We ran r²SCAN+rVV10 on ordered SnS1.5Te0.25Se0.25 in Pm and found that its DOS within ~0.4 eV of E_F is 0.099 states/eV per atom. When Au9Ag2NiIn3 in P3m1 is calculated with DFT-PBEsol, the DOS within ~0.4 eV of E_F is 0.437 states/eV per atom. When Nb2W2S3Se5 in P3m1 is calculated with PBE+D3(BJ), the DOS within ~0.4 eV of E_F is 0.368 states/eV per atom. We ran vdW-DF-cx on ordered Ta0.25Nb0.75S1.75Te0.25 in Cm and found that its DOS within ~0.4 eV of E_F is 0.661 states/eV per atom. When Pd7Al2Ga2 in P-6m2 (on the lattice of Ni7Al2Ga2) is calculated with DFT-PBEsol, the DOS within ~0.4 eV of E_F is 0.311 states/eV per atom. When SnPbGeSi in Pmm2 (+1.5% biaxial strain in the (001) plane) is calculated with DFT-PBEsol, the DOS within ~0.4 eV of E_F is 0.108 states/eV per atom, the ΔE vs. the undeformed cell is 2.975 meV atom⁻¹ and the average in-plane stress (tensile positive) is 1.119 GPa. We ran r²SCAN+rVV10 on WTi2ReS8 in Pmm2 and found that its DOS within ~0.4 eV of E_F is 0.363 states/eV per atom. When PtNi3Si4 in Cmc21 (+0.8% uniaxial strain along [010]) is calculated with DFT-PBE, the DOS within ~0.4 eV of E_F is 0.306 states/eV per atom, the ΔE vs. the undeformed cell is 0.418 meV atom⁻¹ and the σ (uniaxial, tension positive) is 1.386 GPa. We ran PBE+D3(BJ) on SnTi2MoS8 in P3m1 (on the lattice of SnHf2MoS8) and found that its DOS within ~0.4 eV of E_F is 0.346 states/eV per atom. When WHf2SiO8 in P3m1 is calculated with rev-vdW-DF2, the DOS within ~0.4 eV of E_F is 0.393 states/eV per atom. We ran AM05 on In4Ga2As3Sb3 in Amm2 (at 3 GPa) and found that its DOS within ~0.4 eV of E_F is 0.301 states/eV per atom. We ran DFT (LDA) on MnFe2 in C2/m (+1.2% uniaxial strain along [001]) and found that its DOS within ~0.4 eV of E_F is 1.104 states/eV per atom and its highest spin magnetic moment among all atomic sites is 1.878 Bohr magnetons. We ran DFT-PBE on Co4B3 in C2/c (+0.5% uniaxial strain along [001]) and found that its DOS within ~0.4 eV of E_F is 0.949 states/eV per atom, its spin polarisation near the Fermi level is -24.83 %, its highest spin magnetic moment among all atomic sites is 0.329 Bohr magnetons, its ΔE vs. the undeformed cell is 0.150 meV atom⁻¹ and its σ (uniaxial, tension positive) is 1.162 GPa. We ran DFT-PBE on Hf2CN in C2/m (C2/m order) and found that its DOS within ~0.4 eV of E_F is 0.301 states/eV per atom. We ran revPBE on PbSi2 in P3m1 and found that its DOS within ~0.4 eV of E_F is 0.211 states/eV per atom. We ran rVV10 on InB2N3 in R32 and found that its DOS within ~0.4 eV of E_F is 0.293 states/eV per atom.